{"compound": "Ba2CdTe3", "space_group": "Pnma", "method": "r2SCAN+rVV10", "mean electron effective mass [m_e]": 0.44}
{"compound": "Er2Ru2O7", "space_group": "Fd-3m", "method": "r²SCAN", "mean electron effective mass [m_e]": 1.30}
{"compound": "LiTl2PaSe4", "space_group": "P2/m", "method": "r2SCAN+rVV10", "mean electron effective mass [m_e]": 3.80}
{"compound": "Na4Al3Si3O12Cl", "space_group": "P-43n", "method": "r²SCAN", "mean electron effective mass [m_e]": 0.51}